First-principles data

[RPBE] Cr diffusion in bulk fcc Au (remark: the same calculation in r2SCAN missed its lab check): energy of substitutional Cr above the most favourable Cr configuration there = 0.00 eV, energy of the Cr_Au–V_Au pair relative to the most stable Cr state there = 0.29 eV